C_O + H near the a-Al₂O₃/bixbyite-In₂O₃(001) interface, z = 0.4 Å into amorphous Al₂O₃, with z = 0 at interface 1
functional: HSE06
remark: one site in one model; this method missed its lab check
isotropic C1̄3 hyperfine parameter of the atom with the largest spin population, charge 0: 76.8 MHz